Sc$_2$IrNi$_2$Pt in C2/m by BLYP (remark: doubtful: it includes the strain energy of another functional's geometry) -> Sc$_2$IrNi$_3$–Sc$_2$IrPt$_3$ mixing energy (R$\bar{3}$m endmembers as reference) -56.69 meV/atom